Calculations on the (010) surface of monazite-type LaAsO4 (P21/c) with r²SCAN yield a surface formation energy of 0.63 J m⁻². With r²SCAN, we obtain for a (1 0 1)-oriented Fe<sub>5</sub>Pt<sub>4</sub> surface (I4/mmm) a surface formation energy of 2.07 J m⁻². With r²SCAN, we obtain for a (3 1 2)-oriented TaNb<sub>6</sub>In surface (Pm-3) a surface formation energy of 2.47 J m⁻². Calculations on a (1 1 0)-oriented ZnF<sub>2</sub> surface (Pbcn) with r2SCAN+rVV10 yield a surface formation energy of 0.77 J m⁻². With r2SCAN+rVV10, we obtain for a (1 1 0)-oriented CuHg<sub>2</sub>AlTe<sub>4</sub> surface (Pmn2<sub>1</sub>) a surface formation energy of 0.27 J m⁻². Calculations on a (0 0 1)-oriented double perovskite Sr<sub>2</sub>YTaO<sub>6</sub> surface with r²SCAN yield a surface formation energy of 1.21 J m⁻². With r²SCAN, we obtain for a (1 0 1)-oriented ordered PtSe<sub>0.5</sub>S<sub>0.5</sub> surface (P-4m2) a surface formation energy of 0.81 J m⁻². With r²SCAN, we obtain for a (10-12)-oriented HoZnIn surface (P6<sub>3</sub>/mmc) a surface formation energy of 1.01 J m⁻². Calculations on a (0 0 1)-oriented ordered RhIn<sub>0.2</sub>Ga<sub>0.8</sub> surface (P4/mmm) with r²SCAN yield a surface formation energy of 1.34 J m⁻². Calculations on the (061) surface of LaPO (Cmcm) with r²SCAN (remark: perhaps lowered by a distortion) yield a surface formation energy of 0.82 J m⁻². With r²SCAN, we obtain for the (105) surface of LaIr2In7 (I4/mmm) a surface formation energy of 0.91 J m⁻². Calculations on a (0 0 1)-oriented Pd<sub>3</sub>S surface (Cmcm) with r²SCAN yield a surface formation energy of 1.06 J m⁻². With r²SCAN, we obtain for a (2 2 1)-oriented Ta<sub>2</sub>CrRe surface (Fm-3m) a surface formation energy of 3.04 J m⁻². With r²SCAN, we obtain for the (001) surface of BiTa3O9 (Pnma) a surface formation energy of 1.51 J m⁻². With r2SCAN+rVV10, we obtain for the (102) surface of BaLa2ZnS5 (I4/mcm) a surface formation energy of 0.78 J m⁻². Calculations on a (1 0 0)-oriented ordered Sr<sub>0.5</sub>Ca<sub>0.5</sub>I<sub>2</sub> surface (P2/m) with r2SCAN+rVV10 yield a surface formation energy of 0.08 J m⁻². Calculations on the (021) surface of PbTiO4 (P2/c) with r²SCAN yield a surface formation energy of 1.08 J m⁻². With PBEsol, we obtain for a (1 2 0)-oriented wurtzite-derived MgGeN<sub>2</sub> surface a surface formation energy of 1.86 J m⁻². With r²SCAN, we obtain for a (1 0 1)-oriented CoSi<sub>3</sub>P<sub>3</sub> surface (P2<sub>1</sub>) (no spin) (remark: may be polar) a surface formation energy of 1.36 J m⁻². Calculations on a (0 1 0)-oriented Al<sub>3</sub>AsTe<sub>3</sub> surface (Cm) with r2SCAN+rVV10 yield a surface formation energy of 0.57 J m⁻². Calculations on a (1 0 0)-oriented Sc<sub>4</sub>CoRu<sub>3</sub> surface (I4/mmm) with r²SCAN yield a surface formation energy of 1.94 J m⁻². Calculations on a (2 1 0)-oriented ScRhAl surface (Pnma) with r²SCAN yield a surface formation energy of 1.50 J m⁻². With r²SCAN, we obtain for a (1 1 0)-oriented Y<sub>2</sub>Ru surface (I4/mcm) a surface formation energy of 1.13 J m⁻². Calculations on the (150) surface of Ti3GeN (Cmcm) with r²SCAN yield a surface formation energy of 2.10 J m⁻². With r2SCAN+rVV10, we obtain for a (3 1 0)-oriented Y<sub>2</sub>Cu<sub>2</sub>Ag surface (P4/mbm) a surface formation energy of 1.40 J m⁻². With r²SCAN, we obtain for a (20-21)-oriented SrAu<sub>5</sub> surface (P6/mmm) a surface formation energy of 0.82 J m⁻². Calculations on the (001) surface of Sc4Sn2N (I4/mmm) with r²SCAN yield a surface formation energy of 0.68 J m⁻². With r²SCAN, we obtain for the (100) surface of Ho3Ni6Ga2 (Im-3m) (no spin) a surface formation energy of 1.70 J m⁻². Calculations on a (1 0 0)-oriented Tl<sub>2</sub>ThTe<sub>3</sub> surface (P2<sub>1</sub>/m) with r2SCAN+rVV10 yield a surface formation energy of 0.25 J m⁻². Calculations on the (0001) surface of Na2AgP (P63/mmc) with r²SCAN yield a surface formation energy of 0.29 J m⁻². Calculations on a (0 0 1)-oriented Zr<sub>2</sub>GeAsTe<sub>2</sub> surface (P-4m2) with r2SCAN+rVV10 yield a surface formation energy of 0.21 J m⁻². Calculations on a (1 1 0)-oriented Y<sub>2</sub>CdGe<sub>2</sub> surface (P4/mbm) with r²SCAN yield a surface formation energy of 1.21 J m⁻².